Calculated properties

short-circuited TiN(111)/Hf$_{0.5}$Zr$_{0.5}$O$_{2}$(001)/TiN(111) capacitor with N-terminated electrodes and monoclinic P21/c Hf$_{0.5}$Zr$_{0.5}$O$_{2}$, 8 cation planes thick, ordered alloy, clamped to the polar phase's lattice, twofold axis a along the polar phase's long axis, rock-salt TiN strained to fit the film, abrupt single-domain model by LDA on r2SCAN+rVV10 geometries (remark: not checked against measurements; an electrode reconstructed; an electrode reconstructed in the reference capacitor) => total energy referenced to the corresponding polar-phase capacitor 29 meV per formula unit, two-interface and field contribution to the energy versus the polar capacitor 0.68 J/m^2
m-phase (P21/c) ZrO$_{2}$(001) capacitor with Ir(110) top and bottom electrodes shorted together, 8 cation monolayers, lattice of the polar phase, twofold axis a pointing along the polar phase's long axis, fcc Ir pseudomorphically strained to the film, abrupt interfaces, one domain by LDA on r2SCAN+rVV10 geometries (remark: not checked against measurements) => total energy referenced to the corresponding polar-phase capacitor -25 meV per formula unit, two-interface and field contribution to the energy versus the polar capacitor 0.12 J/m^2